compound, case, functional, remark, on-site force constant of Mo (softest direction) [eV/Å²], on-site force constant of Mo (intermediate direction) [eV/Å²], on-site force constant of Mo (stiffest direction) [eV/Å²]
wurtzite AlN, "Mo(Al) defect, q = -1, 4 unpaired spins", GGA-PBEsol, "rough, as an atom is too loosely held to be harmonic; rough, as its distortion may be an artifact of one k-point", 8.7, 11.8, 18.3